We ran DFT-PBEsol on Ag substituting for Hg in Na2HgSn (space group F-43m) (1 in 8) and found that its a-axis lattice constant is 7.175 Å, its average distance from the dopant site to its 8 nearest neighbors is 3.054 Å and its ΔV_atom/V_atom is -1.186 %.
We ran DFT-PBEsol on the gallium aluminum sulfide GaAlS₃ (space group Cm) and found that its a-axis lattice constant is 15.29 Å, its unit-cell parameter b is 3.623 Å, its unit-cell parameter c is 7.001 Å, its mass density is 3.390 g/cc, its mean NN distance is 2.304 Å and its cell angle beta (conventional cell) is 103.0 degrees.
We ran DFT (r2SCAN) on B on the C site in potassium platinum carbide K₂PtC₂ (space group P-3m1) (B doping level: 25%) and found that its a-axis lattice constant is 5.229 Å, its unit-cell parameter c is 5.259 Å, its mean dopant–nearest-neighbour distance is 1.412 Å and its ΔV_atom/V_atom is 4.866 %.
We ran DFT-PBE on Ti on the Nb site in cubic Laves phase NbCo₂ (1 out of 8) and found that its a-axis lattice constant is 6.722 Å, its average distance from the dopant site to its 16 nearest neighbors is 2.809 Å and its ΔV_atom/V_atom is -0.378 %.
When Sb on the Sn site in intermetallic Na₆ZnSn₂ (space group C2/m) (Sb doping level: 12.5%) is calculated with DFT (r2SCAN), the a-axis lattice constant is 9.991 Å, the unit-cell parameter b is 5.441 Å, the unit-cell parameter c is 9.321 Å, the mean dopant–nearest-neighbour distance is 2.587 Å and the ΔV_atom/V_atom is -0.480 %.
When Al3PAs2 (space group I-4m2) is calculated with DFT-PBEsol, the a-axis lattice constant is 3.968 Å and the unit-cell parameter c is 16.82 Å.
We ran DFT-PBE on tetragonal WSi2 (space group I4/mmm) and found that its a-axis lattice constant is 3.232 Å and its unit-cell parameter c is 7.876 Å. Measurements on it find a = 3.213 Å (tetragonal).
When IrNiGeSi (space group Pmn2₁) is calculated with DFT-PBE, the a-axis lattice constant is 3.542 Å, the unit-cell parameter b is 5.350 Å, the unit-cell parameter c is 6.025 Å, the mass density is 10.23 g/cc, the mean NN distance is 2.388 Å and the minimum nearest-neighbour distance is 2.356 Å.